Computed values

- Sn on Ga's site with added H near the interface of amorphous SiO2 on β-Ga2O3(-201), 2.6 Å inside β-phase Ga$_{2}$O$_{3}$ from interface #1: r²SCAN (remark: one site in one model; shallow levels aren't counted; includes a wider rearrangement of the stack) favoured charge state q at E$_{F}$ = E$_{VBM}$ of β-Ga$_{2}$O$_{3}$ 2 e, ground-state charge q at the n-type limit (E$_{F}$ = CBM) of β-Ga$_{2}$O$_{3}$ 0.00 e